First-principles data

Calculations on Mo2Ir5Pt (space group Amm2, no. 38) with MACE-MPA-0 (machine-learned potential) yield an incompressibility of 370 GPa.
Calculations on Ru2Co2CuAl5 (space group P4/mmm, no. 123) with PBEsol yield a Voigt–Reuss–Hill shear modulus of 107.6 GPa, a VRH Young's modulus of 270.3 GPa, an elastic constant C11 of 296.6 GPa, an elastic constant C12 of 126.5 GPa, an elastic constant C13 of 128.4 GPa and an elastic constant C33 of 303.6 GPa.